Simulation summary

We ran PBE on CdCuO2 [P-4m2, tetragonal] and found that its density of electronic states g(E) within roughly 0.2 eV on either side of the Fermi level is 0.247 states/eV per atom and its average Fermi velocity is 4.790 10⁵ m/s. When SnWS3Se [P3m1] is calculated with rev-vdW-DF2, the volumetric mass density is 6.208 g/cm^3, the mean nearest-neighbour (NN) spacing is 2.529 Å, the a is 3.516 Å, the lattice parameter c is 11.94 Å and the ⟨d⟩ from the W site to its 6 NNs is 2.473 Å. When Pb6HgZnS8 [P2/m] is calculated with HSE06@PBE, the computed Eg (direct) is 1.546 eV. We ran PBE on SiGe [Cm] (at 2 GPa) and found that its d_max from Ge to its first coordination shell is 2.483 Å and its relative change in volume ΔV/V0 is -2.746 %. When Sb3As5O12 [P1, triclinic] is calculated with LDA, the formation energy is -1.27 eV atom⁻¹. When SnPbSe2 [R-3m, rhombohedral] ((10-10) biaxial strain, ε = -3.6%) is calculated with PET-MAD-S 1.6 (machine-learned potential), the atomic volume is 27.6 Å^3/atom. We ran PBE on Hf2ZrS6 [P-3m1, trigonal] and found that its computed bandgap is 0.77 eV. We ran revPBE on ZrTi2VSi4 [Pmmm] (remark: doubtful: it includes the strain energy of another functional's geometry) and found that its formation energy is -0.42 eV atom⁻¹. We ran BLYP+D3 on InAlO3 [R3c] (-0.5% biaxial strain in the (11-20) plane) and found that its mh* (harmonic average over directions) is 2.885 m_0. When MgSc [Pm-3m, cubic] is calculated with rev-vdW-DF2 (remark: without LO-TO splitting), the top zone-centre optical mode is 262 cm⁻¹. We ran SCAN on NbW [Pm-3m] and found that its density of electronic states g(E) within roughly 0.2 eV on either side of the Fermi level is 0.547 states/eV per atom and its average Fermi velocity is 8.722 10⁵ m/s. When 2H-AgCoO2 is calculated with HSE06 (remark: doubtful: the step to a band edge, which was taken from another method's bands, may not hold here), the computed bandgap is 2.61 eV.